Simulation summary

Q: What does LDA (VASP, on a learned potential's structure, mesh ang: 45) give for a Σ = 13 (320) boundary in molybdenum?
A: The boundary energy is 1.927 J/m².